Calculated properties

Compound & Case & Method & Remark & Log10 of the net rate per site in s⁻¹, ignoring competing reactions (150 °C) & Log10 of the net rate per site in s⁻¹, ignoring competing reactions (250 °C) & Log10 of the net rate per site in s⁻¹, ignoring competing reactions (350 °C) \\
\hline
methylated amorphous SiO2 (a model of SiOCH), with 2.8 Si-CH3 and 1.4 OH per nm² & reaction O-[C3H9Si]* + Ru(EtCp)2 → O-Ru(EtCp)* + [C3H9Si]EtCp (Ru(EtCp)2 = bis(ethylcyclopentadienyl)ruthenium) at a full inhibitor layer of (dimethylamino)trimethylsilane (bound by SiMe3(NMe2) + H* → SiC3H9* + C2H7N; 0.7 per nm²), 1.45 nm² cell, gas at 10 Pa & transition-state theory on rev-vdW-DF2//r2SCAN+rVV10 & not checked against measurements; a higher saddle may lie on the way; from a constrained structure, not a true saddle; one patch of a glass that a learned potential made; the slab may have a lower form; with estimated vibrations & -38.2 & -31.1 & -26.3 \\
bare W(110) & reaction Hf(OtBu)4 → Hf(OtBu)3* + OtBu* (Hf(OtBu)4 = tetrakis(tert-butoxo)hafnium) at a full inhibitor layer of butylphosphonic acid (bound by BuPO3H2 → PC4H10O3* + ½ H2; 5.4 per nm²), less one molecule per cell,, 1.48 nm² cell, gas at 10 Pa & transition-state theory on optB88-vdW//r2SCAN+rVV10 & not checked against measurements; a surface atom is drawn up, over an unknown barrier; from a constrained structure, not a true saddle; the final products' energy is unknown; the inhibitors move aside, over an unknown barrier; the reference layer relaxed to a lower form; with estimated vibrations & -117.9 & -96.8 & -82.4 \\